DFT results

At the DFT (PBE) level, a two-dimensional crystal of PdSSe₃Ta₂Te₂ shows an E_form of -0.59 eV/atom. According to DFT (r2SCAN), the (10-10) surface of wurtzite InAs (P63mc) (7.4 Å film) has an EA of 4.03 eV. Experimentally, InAs (cubic, F-43m) has an electron affinity of 4.9 eV. At the DFT (PBE) level, the (11-20) surface of PtCoO2 (R-3m) (7.1 Å film) shows a vacuum work function of 4.63 eV. According to PET-OMAD-S (machine-learned potential), Ta2WSi6 (C222) has a modulus of rigidity (Hill average) of 128.7 GPa and a Hill-averaged Young's modulus of 314.9 GPa. According to DFT (PBEsol), O substituting for N (next to 3 Mo and 3 Ta) in TaWMoN3 (P3m1) (1 in 12) (remark: doubtful: it includes the strain energy of another functional's geometry) has a substitution energy of -0.58 eV. At the PBE+D3(BJ) level, CuSnO2 (P4mm) shows a mean atomic volume of 15.3 Å^3/atom. At the DFT (PBEsol) level, a (1 0 0)-oriented monoclinic ordered Mg₀.₄Cd₀.₄Hg₀.₂Te₀.₂Se₀.₈ surface (No. 5) (4.8 Å film) shows an ionization energy of 5.71 eV. According to MACE-MPA-0 (machine-learned potential), a neutral Mo_Se center (site 2 of 3) in trigonal ordered W₀.₂₅Mo₀.₇₅Se₀.₇₅Te₁.₂₅ (No. 156) (36-atom cell, from the pure elements) (remark: doubtful: it includes the strain energy of another functional's geometry) has a formation energy E_f of 3.92 eV. At the DFT-LDA level, a neutral Vac_Te center (site 1 of 4) in monoclinic ordered W₀.₇₅Mo₀.₂₅SeTe (No. 6) (24-atom cell, from the pure elements) (remark: doubtful: it includes the strain energy of another functional's geometry) shows a formation energy E_f of 2.99 eV. At the DFT (PBE) level, HfZr2N3 (Immm) shows a mean atomic volume of 12.0 Å^3/atom. According to SevenNet-l3i5 (machine-learned potential), a (1 1 0)-oriented tetragonal NiRuSi₂ surface (No. 123) (6.2 Å film) has a surface energy σ of 1.13 J/m^2. According to PBE+D3(BJ), a two-dimensional crystal of monoclinic NbS₄W (No. 6) (4 layers) (remark: doubtful) has a cleavage energy E_cl of 0.67 J/m^2. At the DFT (PBEsol) level, a (112̄0)-oriented hexagonal Co₃Fe surface (No. 187) (3.7 Å film) shows a surface energy σ of 2.80 J/m^2. According to DFT (PBEsol), a (1 1 0)-oriented antifluorite Mg₂Si surface (4.5 Å film) has a mean nearest-neighbour distance of 2.677 Å, a z_max − z_min of the slab's atomic positions of 2.163 Å and a minimum interatomic distance of 2.677 Å. At the DFT (PBE) level, a Ga_Si center in tetragonal HfNi₂Si₂ (No. 139) (under -1.6% of biaxial strain in the (001) plane, 25% Ga) shows a lattice parameter along the a axis of 3.692 Å, a lattice parameter c of 10.04 Å, a doped-site bond distance d_avg, averaged over the 5 nearest neighbours of 2.342 Å and a relative variation of the volume per atom of 1.855 %. At the DFT-LDA level, a neutral Coᵢ center in trigonal Co₂NiSi₆ (No. 164) (36-atom cell) shows a N(E) within ~0.4 eV of E_F of 0.250 states/eV per atom. According to DFT-LDA, a Cl_Se center in 1T-Se₂Sn (No. 164) (1 in 18) (remark: doubtful: it includes the strain energy of another functional's geometry) has a substitution energy of -1.12 eV. At the DFT-LDA level, trigonal Co₃Fe₂Ni₃Pd (No. 157) shows a net magnetic moment μ of 1.35 μB/atom. According to DFT (PBEsol), monoclinic ordered Ge₀.₂₅Sn₀.₂₅Si₀.₅O₂ (No. 10) has a hole eff. mass (directional harmonic avg.) of 1.328 m₀, a modulus of rigidity (Hill average) of 145.3 GPa, a Hill-averaged Young's modulus of 365.4 GPa, a highest Γ-point phonon frequency of the simulation cell of 891.6 1/cm and a mixing energy relative to GeSi₃O₈ and GeSn₃O₈ in the P2/m structure of 70.13 meV atom⁻¹. At the DFT-LDA level, trigonal ordered Cd₀.₅Zn₀.₅S₀.₅Se₀.₅ (No. 156) (remark: doubtful: it includes the strain energy of another functional's geometry) shows an E_form of -0.62 eV/atom. According to DFT (PBE), a (112̄0)-oriented rhombohedral AsGa₂N surface (No. 160) (7.2 Å film) (remark: doubtful: the cell isn't fully relaxed) has a surface energy σ of 0.15 J/m^2. According to DFT (PBEsol), monoclinic ordered In₀.₄Al₀.₆As (No. 8) has a lattice parameter along the a axis of 7.147 Å, a length of lattice vector b of 20.63 Å and a lattice parameter c of 4.125 Å. According to GFN1-xTB (tight binding), a sheet of WSeS (remark: doubtful: the cell and its end members may not have kept one structure) has a ΔE_mix vs. isostructural 2D WSe₂ and 2D WS₂ of -7.07 meV atom⁻¹. At the PET-OMAD-S (machine-learned potential) level, the (110) surface of YPtSb (F-43m) (11.5 Å film) shows a surface energy σ of 1.28 J/m^2.